With r²SCAN, we obtain for the (111) surface of Co6Ge2Si (Amm2) a surface energy γ of 1.62 J/m^2.
With r2SCAN+rVV10, against HSE06's band edges, we obtain for interstitial Co in Ge2SeTe (Pm) an EA − EV of 0.08 eV and a deepest defect transition level, from the nearer of the VBM and CBM of 0.08 eV.
With r²SCAN, we obtain for the (001) surface plane of NTa2Zr (P4/nmm) (remark: on (001), O next to Zr, H to N and Zr) a dissociation barrier of adsorbed H2O (r2SCAN) of 0.19 eV and a transition-state (TS) energy for H2O splitting at the r2SCAN level of -0.499 eV.
Calculations on Ca3Ge4Rh4 (I-43m) with r²SCAN yield an elongation of the equilibrium morphology of 1, a particle flatness (Wulff model) of 1, an average surface energy γ_avg of the Wulff particle of 1.30 J/m^2, a formation energy of a 5-nanometer particle of -0.635 eV atom⁻¹, a particle sphericity from the Wulff construction of 0.99 and a relative area of the {100} form in the equilibrium morphology of 1 %.
With RPBE, we obtain for the (121) surface plane of FeNi4 (I4/m) a RPBE ΔE_ads(*O) of 0.04 eV.
Calculations on the (102) surface of Cu3AsSe4 (I-42m) with RPBE (remark: on (102), next to As and Se) yield a dissociative adsorption barrier of gas-phase O2 (RPBE) of 1.07 eV and a RPBE energy of O2 fragments coadsorbed on neighboring sites of -1.21 eV.
Calculations on Pb2SeTe (R-3m) with r2SCAN+rVV10 yield a net spin moment of 0.00 μB/atom.
With r²SCAN, we obtain for Rh2Sc5 (C2/c) a theoretical bandgap energy of 0.00 eV.
Calculations on BiAlTe (Pnma) with r2SCAN+rVV10 yield a net spin moment of 0.00 μB/atom.
With r²SCAN, we obtain for Ti4AgZn (P4/mmm) a theoretical bandgap energy of 0.00 eV.
With a hydrogen-like model (on r2SCAN's band mass), we obtain for interstitial Na in Ga2SiSe (I-42d) (remark: a hydrogen-like estimate) a donor depth below Ec of 0.02 eV and a deepest defect transition level, from the nearer of the VBM and CBM of 0.02 eV.
Calculations on CrSi2-type tantalum digermanide (no spin) with r²SCAN yield a mass density of 11.26 g/cc, a cohesive energy per atom of 5.44 eV atom⁻¹ and a density of states at the Fermi energy of 0.39 per eV per atom. In experiments on TaGe2 (CrSi2 type, P6222), the density is 11.28 g/cm³ (pycnometric).
Calculations on the (112) surface plane of K2TiO3 (potassium metatitanate) (Cmcm) with r2SCAN+rVV10 yield a surface energy γ of 0.75 J/m^2.
Calculations on SeZr7 (Fm-3m) with r²SCAN yield a B0 of 91 GPa.
With r²SCAN, we obtain for cubic Pb2ScTaO6 (Fm-3m) a theoretical bandgap energy of 3.07 eV.
Calculations on AsRhTe (P213) with a fit to the RPA's screening (on r2SCAN's bands) yield an inverse screening length of 1.36 Å⁻¹.